{"formula": "bare (10-10)-oriented β-Si3N4 surface", "case": "intact adsorbed HNMe2, adsorbed at an areal density of 0.76/nm²", "xc": "r²SCAN on r²SCAN+rVV10 geometries", "remark": "a bond of the surface opens", "vacuum level with the adsorbate relative to that of the adsorbate-free surface [eV]": -1.47}
{"formula": "InAlP2 (P-4m2) with S on 3.12% of the P sites (6.8×10²⁰ cm⁻³)", "case": "ordered alloy, periodic array of neutral dopants, at the undoped r2SCAN lattice", "xc": "DFT (r2SCAN)", "remark": "the same calculation in HSE06 missed its lab check", "change in the electron optical mass on including SOC (rigid bands of the undoped host filled with as many electrons) [%]": 1}
{"formula": "hydroxylated wurtzite ZnO(0001), with 5.6 bridging OH per nm²", "case": "C atom (in C5H14NOSn; bonded to 3 H and C; one of 2 alike) of the adsorbed product of the step O-Sn(iPr)(NMe2)2* + H2O → O-Sn(iPr)(NMe2)(OH)* + HNMe2 (earlier: Sn(iPr)(NMe2)3 binds at O-H and loses NMe2 as HNMe2), coverage 0.92 per nm²", "xc": "r²SCAN+rVV10", "remark": "the slab has an unscreened polarization field; the product may have lower forms", "smallest bond length d(C–H) [angstrom]": 1.09, "distance from C to its farthest bonded H neighbor [angstrom]": 1.10, "r(C-C) [angstrom]": 1.53, "height relative to the topmost heavy atom of the surface before adsorption [angstrom]": 4.0}
{"formula": "monoclinic hafnium oxide", "sg": "P21/c", "case": "complex formed by the O vacancy and Hf-site Ba, O site type: 3 × Hf at mean 2.08 Å, spin polarization 0 μB at q = -2 and 1 μB at q = -3", "xc": "DD-r²SCAN + one-dimensional multiphonon theory with HSE06 coupling", "remark": "a lower electronic state was found; such values missed their lab check badly, and real capture can be far faster", "electron trapping cross-section at 300 K, direct multiphonon mechanism, trap charge -2 before capture [cm²]": 2.3e-18}